| crystal | case | functional | remark | C_Q(¹⁷O) [MHz] | EFG asymmetry parameter η |
|---|---|---|---|---|---|
| low-density non-crystalline InGaZnO4 (mass density 5.53 g/cm³) | O atom (bonded to 3 In and 1 Zn; 3.24 Å from the defect) at interstitial H (charge -1; as a hydroxyl; nearest metals Zn at 2.4 Å, Zn at 2.5 Å, Zn at 2.7 Å, In at 3.2 Å and Ga at 3.3 Å) | r2SCAN meta-GGA | such values missed their lab check; a learned potential made the glass; it may ionize in a larger cell; metals trap two of the electrons, and in HSE06 such forms are almost never as stable as charge +1; includes a lasting rearrangement of the glass | -2.60 | 0.30 |